At the r²SCAN level, an In atom (neighbours O at 2.02, 2.11, 2.14, 2.24 and 2.26 Å; nearest metal Zn at 3.11 Å; 3.12 Å from the defect) at an O vacancy holding two H (charge +1; as two H on metals; the missing O was bonded to 2 Ga and 2 Zn; nearest metals Ga at 1.8 Å, Zn at 2.1 Å, Ga at 2.7 Å, Zn at 3.0 Å and Zn at 3.6 Å) in InGaZnO4 in a low-density amorphous state at 5.24 g/cm³ (remark: a learned potential made the glass; the structure isn't a minimum in HSE06; this form is never the stable one in HSE06) shows a s-orbital spin population in the atom's PAW sphere of -0.001 electrons, an on-site p spin magnetisation within the PAW radius of -0.002 electrons and an atomic d spin population ρd within the PAW radius of 0.000 electrons.